DFT results

r2SCAN+rVV10 run on α-cristobalite SiO2(101) surface with 4.9 single silanol groups per nm², band of the antisymmetric Si-C stretch of CH3 bonded to Si (mixed with the rock of CH3 bonded to Si; skeletal bend at Si bonded to two C, N and O; one mode per cell) at the reacting site after the step O-H* + SiMe2(NMe2)2 → O-SiMe2(NMe2)* + HNMe2, 1.6 nm² cell (remark: the product may have lower forms) finished: mean length of the stretching bonds = 1.852 Å, Cartesian force constant between the bond's two atoms (along the bond) = 15.7 eV/Å², share of the named motion in the band = 49 %